DFT results

Task: estimate the r2SCAN with HSE06 band edges result for the point defect S_O in tetragonal perovskite BTO (on the 1b lattice site at 0.5, 0.5, 0.04) (remark: By its imaginary polar vibration the perfect crystal would distort at 0 K, and these numbers are for the undistorted form).
Answer: (0/+2) CTL above the VBM 1.25 eV and (0/+2) CTL below the CBM 2.06 eV

Task: estimate the r2SCAN with HSE06 band edges result for the point defect Mg_Cu in lanthanum copper oxysulfide (space group P4/nmm, No. 129) (remark: further charges may be stable).
Answer: (-1/+1) CTL above the VBM 2.51 eV and (-1/+1) CTL below the CBM 0.39 eV

Q: What does r2SCAN with HSE06 band edges give for the point defect Sr_Ag in AgZn2AlSe4 (space group I-42m, No. 121)?
A: The (0/+1) CTL above the VBM is 2.19 eV and the donor ionization energy (0/+1) is 0.02 eV.

Task: estimate the HSE06 result for interstitial O in Ruddlesden–Popper Sr3Ti2O7 (space group I4/mmm).
Answer: (0/+1) CTL above the VBM 0.76 eV, donor ionization energy (0/+1) 2.70 eV, (-2/0) CTL above the VBM 2.40 eV and (-2/0) CTL below the CBM 1.06 eV